compound; symmetry; case; theory; remark; result
Hf5Ni; P4/mmm; on the lattice of Hf5Pd; HSE06; without LO-TO splitting; highest optical phonon frequency at Γ 130 cm^-1
TiZrSe2Te2; P3m1; -0.5% [11-20] uniaxial strain; r²SCAN+D3(BJ); without LO-TO splitting; highest optical phonon frequency at Γ 284 cm^-1
Ga2BAlN3As; Pm; -; r²SCAN-L; -; electron band mass 0.22 m_e
Ca4N2ClI; R-3m; (11-20) plane strained biaxially by -2.4%; HSE06; -; strain perpendicular to the (11-20) plane 1.272 %
In3B2As4Sb; R3m; -; PET-MAD-S 1.6 (machine-learned potential); -; volume per atom 23 A^3/atom
POFCl2; P21/c; at 4 GPa; r²SCAN+D4; -; volume per atom 17 A^3/atom
Al5PtMoNb; Pmm2; -; rMS-RPBEl; -; E_f -0.5 eV per atom
Cr2MnMo6W3; Imm2; -; LDA; doubtful: it includes the strain energy of another functional's geometry; E_f 0.1 eV per atom